Computed values

* (100) ScHfTaO6 surface (#102), 9.6 Å film: PBEsol ionization potential 7.80 eV
* (101) PuIn surface (#123), 10.5 Å film: TASK near-Fermi-level density of states (DOS, window half-width ≈ 0.2 eV) 1.738 states/eV per atom, spin polarisation near the Fermi level 66.48 %, highest spin moment of any atom 5.861 μB
* (110) MgC2 surface (#136), 11.1 Å film: HISS ionization potential 7.74 eV
* Sc2Rh5CuB2 (P4/mbm), neutral Cu-on-Rh antisite (4-fold site), 40-atom cell, from the pure elements: SCAN+rVV10 (remark: doubtful: it includes the strain energy of another functional's geometry) ΔEf 1.25 eV
* (100) Li2EuGeS4 surface (#121), 6.5 Å film: PBEsol surface energy per unit area 0.45 J/m²
* (001) Au2Cu13 surface (#2), 11.0 Å film: r2SCAN E_vac − EF 4.52 eV
* SrZn2AlSi (I4mm), (100) surface, 6.4 Å film: SG4 E_vac − EF 3.59 eV
* (10-10) Ti2Si surface (#189), 11.8 Å film: r2SCAN surface energy per unit area 2.47 J/m²
* Ga2Sn4BiAs (#82): BEEF-vdW near-Fermi-level density of states (DOS, window half-width ≈ 0.4 eV) 0.174 states/eV per atom, energy relative to the composition-weighted average of GaSn2Bi and GaSn2As in their I-42d forms 11.59 meV/atom
* CrPt2Ni (#123), Mn-on-Cr substitution (MnCr), 1 in 8: PBEsol near-Fermi-level density of states (DOS, window half-width ≈ 0.4 eV) 1.151 states/eV per atom, spin polarisation near the Fermi level 57.77 %, total spin magnetic moment of the cell 19.96 μB, highest spin moment of any atom 3.612 μB
* HfTi4NbN6 (Pm), neutral N vacancy (next to 1 Hf and 5 Ti), 24-atom cell: HSE06 near-Fermi-level density of states (DOS, window half-width ≈ 0.4 eV) 0.310 states/eV per atom
* Nb2TaMo3W3 (#8): r²SCAN-L near-Fermi-level density of states (DOS, window half-width ≈ 0.4 eV) 0.502 states/eV per atom